Crystal & Space group & Theory & Remark & Formation energy referenced to the F$\bar{4}$3m phases of ZnO and CdO [meV atom⁻¹] \\
\hline
ZnCdO$_2$ & No. 115 & SevenNet-0 (machine-learned potential) & doubtful: the cell and its end members may not have kept one structure & 18.98 \\